Computed values

Q: What does LAK ΔSCF on r²SCAN geometries give for an O atom (neighbours Ga at 1.82 Å (which has 4 O), Zn at 1.99 Å (4 O), In at 2.10 Å (5 O); 2.57 Å from the defect) at an O vacancy (charge +2; the missing O was bonded to 2 In and 1 Ga; nearest metals In at 1.4 Å, In at 2.5 Å, Zn at 2.9 Å, Ga at 3.0 Å and Zn at 3.3 Å) in amorphous mixed oxide of indium, gallium and zinc in the atomic proportions 5:1:3 (remark: not checked against measurements; a learned potential made the glass; includes a lasting rearrangement of the glass; without the cell's charged background, about 0.2 eV higher per unit of positive charge)?
A: The XPS chemical shift ΔEb of the O 1s level relative to its mean in the defect-free film is 0.19 eV.

Q: What does HSE06 (partly with r²SCAN force constants) + T-matrix give for a P-for-Be substitution in wurtzite beryllia (net charge +3 e) (remark: not checked against measurements; the defect's scattering is probably a little low; a charged defect's resonance can depend on the cell's size; from a small supercell, whose images affect the defect strongly; the force constants are rough)?
A: The lowest phonon scattering resonance frequency (sharp or broad) from phase-shift analysis is 7.9 THz.